First-principles data

formula & space group & case & method & magnetization M [μB per atom] \\
\hline
GdFe2B2 & I4/mmm & (101) surface, 10.0 Å film & rev-vdW-DF2+U+SOC & 1.55 \\
intermetallic RuRh$_3$Co$_2$ & No. 156 & (11-20)-oriented surface, t$_{film}$ = 6.6 Å & HISS & 1.71 \\
Zr2V2CuAg3Ga8 & Fmm2 & - & DFT (r2SCAN) & 0.24 \\
BaMnRhP2 & I-4m2 & (100) surface, 7.8 Å film & DFT-PBEsol & 0.42 \\